Calculated properties

r2SCAN gives CaLaMgSbO₆ (Pc, #7) a mass density of 5.68 g/cm³ and a cohesive energy of 5.60 eV per atom.
r2SCAN+rVV10 gives Rb2Na (P63/mmc) an energy cost of exfoliation per unit area (ΔE_exf) of 14.7 meV/Å^2 and an exfoliation energy without dispersion correction of 12.1 meV/Å^2.
HSEsol gives YAgBr₂Cl₂ (Cmmm, #65) a net magnetization of 0.00 μB/atom.
r2SCAN predicts that interstitial H in ZnGa2SnP4 (I-4) has a ΔV_rel(H_i) of 13.3 Å3 and a total magnetic moment of the cell with one extra H atom relative to the pristine cell of 0.00 Bohr magnetons.
r2SCAN predicts that LiTlMgGeSe₄ (I4̄, #82) has an enthalpy of formation of -0.86 eV per atom.
r2SCAN gives the (201) surface of Ba2Sc2O5 (Cmmm) a specific surface energy of 0.90 J/m^2.
HSE06 gives Si₃N₄ (C2/m, #12) a calculated electronic band gap of 4.47 eV. Experimentally, Si3N4 (amorphous) has a band gap of 5.0 eV (stoichiometric).
r2SCAN gives a (101̄)-oriented surface of Li₈Sn₁₁RuBr₃₂ (P1, #1) a specific surface energy of 0.08 J/m^2.
r2SCAN+rVV10 gives Zr₃Pb₂B₄ (P3̄m1, #164) a mass density of 8.83 g/cm³, a formation energy with respect to competing phases of 83 meV per atom, a cohesive energy of 6.21 eV per atom and a density of states at the Fermi level of 0.26 per eV per atom.
r2SCAN predicts that a neutral Hf vacancy in Hf2CN (R-3m) has a change in total cell magnetization due to one vacancy of 0.00 Bohr magnetons.
r2SCAN predicts that Zr2WCd2 (I4/mmm) has a net magnetization of 0.00 μB/atom.
HSE06 gives Y₄Ir₂CuAg (P4/mmm, #123) a calculated electronic band gap of 0.00 eV.
r2SCAN gives KCuSe (P6₃/mmc, #194) a bulk modulus of 40 GPa.
r2SCAN predicts that a (110)-oriented surface of zinc-blende BSb has an IP of 4.79 eV.
HSE06 predicts that GdGaAl₂₂Ge₆O₄₈ (P1, #1) has a calculated electronic band gap of 5.42 eV.
r2SCAN predicts that a (102)-oriented surface of Zr₄Mn₃Fe₃Co₂ (Amm2, #38) has a specific surface energy of 2.21 J/m^2.
r2SCAN+rVV10 gives NaCu₃Zn₂Sn₂Se₈ (P4̄, #81) an enthalpy of formation of -0.54 eV per atom.
r2SCAN gives Rh₂ZnTe (I4/mmm, #139) a mass density of 8.61 g/cm³, a cohesive energy of 4.00 eV per atom and a density of states at the Fermi level of 0.805 per eV per atom.
r2SCAN gives LaPdGeO (P4/nmm, #129) a calculated electronic band gap of 0.00 eV.
the study of a defect (r2SCAN+rVV10, against HSE06's band edges) gives a hydrogen interstitial defect (Hᵢ) in OsAs₄ (P2₁/c, #14) a formation energy of the defect with the Fermi level at mid-gap, under growth conditions that favour it of 1.14 eV.
HSE06 with spin-orbit coupling predicts that Cs₂PtI₆ (Fm3̄m, #225) has a minimum direct gap minus fundamental gap from HSE06 with spin-orbit coupling of 0.16 eV and a spin–orbit lowering of the HSE06 gap Eg of 0.12 eV.
r2SCAN gives ScHf₅S₈ (Cm, #8) a mass density of 7.33 g/cm³, a formation energy with respect to competing phases of 60 meV per atom, a cohesive energy of 6.02 eV per atom and a density of states at the Fermi level of 0.37 per eV per atom.
r2SCAN gives a (001)-oriented surface of Mn₂FeRh₄Sn (Pmmn, #59) a work function φ of 4.58 eV.
r2SCAN gives NdAlO₃ (I4/mcm, #140) (remark: 4f moments left out) a net magnetization of 0.00 μB/atom.